r2SCAN+rVV10 gives Al (111)/FeRh (111) an ideal work of separation (W_sep) of 4.38 J/m², a minimum distance across the interface d_min of 2.39 angstrom and a work function difference (film minus the substrate) of -0.589 eV.
r2SCAN+rVV10 predicts that Mo (111)/MnTiO₃ (0001) (remark: this method failed a lab check: work of separation) has an ideal work of separation (W_sep) of 2.06 J/m².
r2SCAN+rVV10 with HSE06 band edges predicts that a vertical GaS/Bi₂Te₃ heterostructure of monolayers has an E_c(top layer) - E_c(bottom layer) of 1.47 eV.
r2SCAN predicts that Zr3Ti on amorphous HfO2 (remark: a learned potential made the glass) has a workfunction of the detached gate metal of 3.49 eV and a work of adhesion W_ad for rigid separation of 3.75 J/m².
r2SCAN+rVV10 with HSE06 band edges predicts that a film of Pt₅Se₄ (001) on AlAs (110) (remark: this method failed a lab check: a barrier's change between two metals on one substrate) has a φ_Bn of 1.08 eV and a φ_Bp of 0.898 eV.
r2SCAN+rVV10 with HSE06 band edges gives the MoSe₂ (0001)/Ge (100) interface an E_v(film) - E_v(substrate) of -0.946 eV and an E_c(film) - E_c(substrate) of -0.216 eV.
r2SCAN+rVV10 predicts that Nb₅Se₄ (110)/TbHg (111) has an ideal work of separation (W_sep) of 1.62 J/m², a minimum distance across the interface d_min of 2.69 angstrom and a work function difference (film minus the substrate) of 0.890 eV.
HSE06 + spin-orbit coupling gives the interface of GaAs₀.₆₈₇₅P₀.₃₁₂₅ with GaAs₀.₅P₀.₅, coherently strained to (001)-oriented Al₀.₅Ga₀.₅P an E_c(second layer) - E_c(first layer) of 0.000950 eV, an E_v(first layer) - E_v(second layer) of 0.139 eV, a calculated energy gap of the first layer of 1.70 eV and a calculated energy gap of the second layer of 1.84 eV.
In experiments on Ta2C (P-3m1), the formation enthalpy is -197.6 kJ/mol (α, hexagonal, 298 K). r2SCAN+rVV10 gives alpha-Ta₂C a formation energy of -0.72 eV atom⁻¹.
r2SCAN gives cubic In₂Ge₂O₇ a net magnetization of 0.00 μB per atom.
r2SCAN+rVV10 predicts that Dy₂O₃ (110)/Ar (110) has an ideal work of separation (W_sep) of 0.191 J/m², a minimum distance across the interface d_min of 3.02 angstrom and an interface dipole of 0.383 eV.
r2SCAN+rVV10 with HSE06 band edges predicts that the Gd₂O₃ (110)/Te (10-10) interface (remark: 4f levels left out) has an E_v(film) - E_v(substrate) of -2.18 eV and an E_c(film) - E_c(substrate) of 2.79 eV.